Relaxed structures from a DFT study of SiH3SiH2SiH2 adsorbed on Si-terminated Mo3Si(110) precovered with 8.9 Cl per nm²

They can include metastable forms and reference structures, such as a clean host or a free molecule. Learned potentials proposed many of the starting structures, and made any amorphous part.

A slab (Cl12H7Mo48Si27), relaxed in rev-vdW-DF2 with the first 32 atoms held:
94
Lattice="11.9807 0 0 -3.9936 11.2955 0 0 0 25" pbc="T T F"
Si 5.99 0 6
Si 9.984 1.412 6
Si 1.997 2.824 6
Si 5.99 4.236 6
Si -1.997 5.648 6
Si 1.997 7.06 6
Si 5.99 8.472 6
Si -1.997 9.884 6
Mo 0.499 0.706 6.865
Mo 3.494 0.706 6.865
Mo -0.499 3.53 6.865
Mo 8.486 3.53 6.865
Mo 4.493 6.354 6.865
Mo 7.488 6.354 6.865
Mo 0.499 9.178 6.865
Mo 3.494 9.178 6.865
Mo 7.987 0.706 7.729
Mo 5.99 2.118 7.729
Mo 3.994 3.53 7.729
Mo 1.997 4.942 7.729
Mo 0 6.354 7.729
Mo -1.997 7.766 7.729
Mo 7.987 9.178 7.729
Mo 5.99 10.589 7.729
Mo 1.498 2.118 8.594
Mo 10.483 2.118 8.594
Mo 6.489 4.942 8.594
Mo 9.485 4.942 8.594
Mo 2.496 7.766 8.594
Mo 5.491 7.766 8.594
Mo -1.498 10.589 8.594
Mo 1.498 10.589 8.594
Si 3.982 1.434 9.408
Si 8.003 2.823 9.435
Si -0.012 4.219 9.44
Si 3.982 5.63 9.433
Si -0.028 8.428 9.414
Si 4.026 9.894 9.403
Si 7.962 11.29 9.434
Si 7.989 7.061 9.457
Mo 6.531 0.776 10.303
Mo 5.426 3.473 10.309
Mo 1.476 6.267 10.309
Mo -2.545 9.136 10.332
Mo 9.435 0.607 10.39
Mo 2.542 3.598 10.375
Mo -1.484 6.369 10.424
Mo 6.544 9.248 10.402
Mo 2.024 9.193 11.018
Mo -0.014 10.619 11.027
Mo 1.983 0.69 11.123
Mo 9.978 3.483 11.134
Mo 7.938 4.915 11.124
Mo 5.98 6.325 11.123
Mo 4.004 7.769 11.121
Mo -0.011 2.097 11.151
Mo 0.444 4.816 12.033
Mo -0.358 7.969 11.983
Mo 4.405 2.051 12.121
Mo 7.486 2.205 12.096
Mo 8.454 7.699 12.057
Mo 4.326 10.381 12.149
Mo 3.589 5.146 12.194
Mo 7.683 10.752 12.186
Si 1.894 11.185 12.626
Si 2.037 7.125 12.655
Si 10.007 1.413 12.807
Si 1.972 2.741 12.826
Si 5.917 4.271 12.786
Si 5.975 8.316 12.804
Si -1.835 9.943 12.807
Si -1.575 6.232 13.219
Cl 9.072 4.408 13.273
H 7.61 1.886 13.87
H 4.377 2.207 13.954
Si 5.961 1.647 14.158
Cl 1.196 8.008 14.4
Cl -0.185 5.039 14.518
Cl 3.335 5.282 14.548
Cl 4.245 10.466 14.508
Cl 7.62 10.515 14.493
Cl 8.965 7.168 14.623
Cl 5.78 7.756 14.8
Cl -1.202 10.293 14.792
Cl 10.076 1.925 14.852
Cl 1.678 2.355 14.866
Cl 6.368 4.405 14.905
Si 6.034 1.381 16.499
H 7.312 2.045 16.894
H 0.742 9.763 16.878
H 4.876 2.212 16.958
H 3.172 9.749 17.181
Si 1.914 10.511 17.409
H 1.727 10.735 18.874

A slab (Cl12H7Mo48Si27), relaxed in rev-vdW-DF2 with the first 32 atoms held:
94
Lattice="11.9807 0 0 -3.9936 11.2955 0 0 0 25" pbc="T T F"
Si 5.99 0 6
Si 9.984 1.412 6
Si 1.997 2.824 6
Si 5.99 4.236 6
Si -1.997 5.648 6
Si 1.997 7.06 6
Si 5.99 8.472 6
Si -1.997 9.884 6
Mo 0.499 0.706 6.865
Mo 3.494 0.706 6.865
Mo -0.499 3.53 6.865
Mo 8.486 3.53 6.865
Mo 4.493 6.354 6.865
Mo 7.488 6.354 6.865
Mo 0.499 9.178 6.865
Mo 3.494 9.178 6.865
Mo 7.987 0.706 7.729
Mo 5.99 2.118 7.729
Mo 3.994 3.53 7.729
Mo 1.997 4.942 7.729
Mo 0 6.354 7.729
Mo -1.997 7.766 7.729
Mo 7.987 9.178 7.729
Mo 5.99 10.589 7.729
Mo 1.498 2.118 8.594
Mo 10.483 2.118 8.594
Mo 6.489 4.942 8.594
Mo 9.485 4.942 8.594
Mo 2.496 7.766 8.594
Mo 5.491 7.766 8.594
Mo -1.498 10.589 8.594
Mo 1.498 10.589 8.594
Si 4.02 1.422 9.436
Si 7.958 2.804 9.407
Si -0.003 4.262 9.43
Si 3.978 5.654 9.423
Si 8.015 7.051 9.403
Si -0.015 8.444 9.423
Si 3.974 9.909 9.441
Si 7.988 11.277 9.434
Mo 9.445 0.658 10.309
Mo 5.435 3.486 10.343
Mo 2.535 3.596 10.294
Mo 6.523 9.23 10.314
Mo 6.517 0.791 10.442
Mo 1.434 6.286 10.409
Mo -2.546 9.076 10.372
Mo -1.446 6.416 10.468
Mo 2.007 0.733 11.05
Mo -0.004 2.124 11.117
Mo 9.971 3.48 11.097
Mo 7.969 4.924 11.072
Mo 5.986 6.388 11.091
Mo 4.011 7.775 11.103
Mo 1.987 9.146 11.107
Mo -0.011 10.596 11.075
Mo 4.522 10.469 12.04
Mo 7.499 10.68 12.024
Mo 7.644 2.336 12.14
Mo 0.377 4.722 12.145
Mo 3.551 5.022 12.08
Mo 8.288 7.551 12.095
Mo 4.377 2.14 12.181
Mo -0.322 8.059 12.154
Si -1.97 9.994 12.634
Si 1.947 2.726 12.718
Si 2.04 11.132 12.743
Si 10.037 1.38 12.835
Si 6.053 4.375 12.755
Si 9.806 5.384 12.801
Si 2.161 7.133 12.817
Si 5.935 8.476 12.852
H 3.402 5.004 13.963
H 6.137 4.718 14.226
Cl 4.604 0.498 14.262
Si 4.03 3.538 14.264
Cl 3.464 10.465 14.32
Cl -3.063 10.662 14.342
Cl 0.43 4.995 14.431
Cl 8.469 7.61 14.374
Cl 7.4 2.293 14.478
Cl -0.445 8.244 14.479
Cl 9.427 4.832 14.769
Cl 10.525 1.578 14.871
Cl 2.505 7.319 14.872
Cl 5.58 8.199 14.907
Cl 2.033 2.466 15.018
Si 4.661 3.754 16.541
H 6.928 6.022 16.463
H 4.592 2.339 17.024
H 7.783 3.823 17.149
H 3.466 4.482 17.079
Si 6.65 4.785 17.24
H 6.417 5.136 18.675

A slab (Cl12H7Mo48Si27), relaxed in rev-vdW-DF2 with the first 32 atoms held:
94
Lattice="11.9807 0 0 -3.9936 11.2955 0 0 0 25" pbc="T T F"
Si 5.99 0 6
Si 9.984 1.412 6
Si 1.997 2.824 6
Si 5.99 4.236 6
Si -1.997 5.648 6
Si 1.997 7.06 6
Si 5.99 8.472 6
Si -1.997 9.884 6
Mo 0.499 0.706 6.865
Mo 3.494 0.706 6.865
Mo -0.499 3.53 6.865
Mo 8.486 3.53 6.865
Mo 4.493 6.354 6.865
Mo 7.488 6.354 6.865
Mo 0.499 9.178 6.865
Mo 3.494 9.178 6.865
Mo 7.987 0.706 7.729
Mo 5.99 2.118 7.729
Mo 3.994 3.53 7.729
Mo 1.997 4.942 7.729
Mo 0 6.354 7.729
Mo -1.997 7.766 7.729
Mo 7.987 9.178 7.729
Mo 5.99 10.589 7.729
Mo 1.498 2.118 8.594
Mo 10.483 2.118 8.594
Mo 6.489 4.942 8.594
Mo 9.485 4.942 8.594
Mo 2.496 7.766 8.594
Mo 5.491 7.766 8.594
Mo -1.498 10.589 8.594
Mo 1.498 10.589 8.594
Si 3.984 1.433 9.407
Si 8.005 2.824 9.436
Si -0.003 4.224 9.449
Si 3.986 5.628 9.432
Si -0.021 8.44 9.395
Si 4.02 9.893 9.411
Si 7.959 11.292 9.432
Si 7.983 7.06 9.452
Mo 6.534 0.77 10.309
Mo 5.434 3.47 10.312
Mo 1.486 6.271 10.316
Mo -2.566 9.138 10.321
Mo 9.435 0.61 10.395
Mo 2.547 3.597 10.378
Mo -1.48 6.376 10.406
Mo 6.537 9.25 10.405
Mo 2.014 9.177 11.037
Mo -0.017 10.61 11.018
Mo 1.981 0.691 11.117
Mo 9.987 3.493 11.132
Mo 7.948 4.924 11.122
Mo 5.978 6.327 11.122
Mo 3.992 7.761 11.124
Mo -0.012 2.099 11.151
Mo -0.38 7.933 11.94
Mo 0.48 4.845 12.045
Mo 8.45 7.712 12.046
Mo 4.412 2.044 12.113
Mo 7.491 2.207 12.093
Mo 3.591 5.141 12.194
Mo 4.33 10.385 12.154
Mo 7.678 10.755 12.195
Si 1.889 11.174 12.632
Si 2.015 7.162 12.743
Si 10.006 1.435 12.811
Si 1.963 2.729 12.825
Si 5.945 4.284 12.782
Si 5.953 8.314 12.804
Si -1.867 9.942 12.766
Cl 9.144 4.482 13.253
Si -1.49 6.309 13.355
H 7.622 1.89 13.864
H 4.397 2.216 13.947
Si 5.972 1.637 14.154
Cl 3.402 5.131 14.535
Cl 4.285 10.504 14.508
Cl 7.65 10.537 14.507
Cl -0.147 5.067 14.594
Cl 8.948 7.188 14.647
Cl 1.737 7.921 14.683
Cl -1.116 10.111 14.729
Cl 5.773 7.762 14.803
Cl 10.086 1.96 14.851
Cl 1.684 2.284 14.856
Cl 6.438 4.424 14.885
Si 6.053 1.423 16.5
H 7.346 2.071 16.873
H 4.912 2.279 16.953
H 0.697 9.851 16.963
H 3.135 9.773 17.188
Si 1.906 10.572 17.445
H 1.774 10.824 18.913

A slab (Cl12Mo48Si24), relaxed in rev-vdW-DF2 with the first 32 atoms held:
84
Lattice="11.9807 0 0 -3.9936 11.2955 0 0 0 25" pbc="T T F"
Si 5.99 0 6
Si 9.984 1.412 6
Si 1.997 2.824 6
Si 5.99 4.236 6
Si -1.997 5.648 6
Si 1.997 7.06 6
Si 5.99 8.472 6
Si -1.997 9.884 6
Mo 0.499 0.706 6.865
Mo 3.494 0.706 6.865
Mo -0.499 3.53 6.865
Mo 8.486 3.53 6.865
Mo 4.493 6.354 6.865
Mo 7.488 6.354 6.865
Mo 0.499 9.178 6.865
Mo 3.494 9.178 6.865
Mo 7.987 0.706 7.729
Mo 5.99 2.118 7.729
Mo 3.994 3.53 7.729
Mo 1.997 4.942 7.729
Mo 0 6.354 7.729
Mo -1.997 7.766 7.729
Mo 7.987 9.178 7.729
Mo 5.99 10.589 7.729
Mo 1.498 2.118 8.594
Mo 10.483 2.118 8.594
Mo 6.489 4.942 8.594
Mo 9.485 4.942 8.594
Mo 2.496 7.766 8.594
Mo 5.491 7.766 8.594
Mo -1.498 10.589 8.594
Mo 1.498 10.589 8.594
Si 3.974 1.434 9.402
Si 7.987 2.848 9.448
Si 4 5.639 9.432
Si 7.982 7.046 9.436
Si -0.022 8.441 9.421
Si 4.019 9.882 9.43
Si 7.969 11.276 9.435
Si -0.002 4.231 9.475
Mo 9.459 0.636 10.324
Mo 6.542 0.776 10.283
Mo 5.394 3.442 10.342
Mo 1.482 6.286 10.335
Mo -2.567 9.116 10.306
Mo 2.535 3.631 10.36
Mo -1.467 6.375 10.413
Mo 6.544 9.242 10.368
Mo 0.021 10.606 11.047
Mo 1.977 0.687 11.082
Mo 9.998 3.489 11.148
Mo 7.963 4.95 11.125
Mo 3.976 7.754 11.142
Mo 2.018 9.182 11.064
Mo -0.041 2.08 11.176
Mo 5.977 6.363 11.158
Mo 7.544 2.173 11.977
Mo 8.376 7.683 12.037
Mo -0.356 7.929 11.997
Mo 4.429 10.474 12.045
Mo 4.343 1.843 12.062
Mo 0.511 4.851 12.124
Mo 3.613 5.178 12.194
Mo 7.639 10.769 12.214
Si 5.94 4.219 12.643
Si 1.949 2.81 12.69
Si -1.978 9.932 12.651
Si 2.012 11.288 12.689
Si 1.993 7.17 12.838
Si 5.94 8.475 12.826
Si 9.905 1.312 12.851
Cl 9.122 4.431 13.278
Si -1.569 6.231 13.252
Cl 3.121 1.94 14.351
Cl 6.556 3.205 14.441
Cl -0.821 9.45 14.379
Cl 3.204 10.737 14.44
Cl 3.759 5.081 14.535
Cl 8.793 7.158 14.531
Cl -0.193 5.041 14.611
Cl 7.956 10.695 14.566
Cl 9.886 1.826 14.897
Cl 1.981 7.68 14.871
Cl 5.661 8.129 14.868
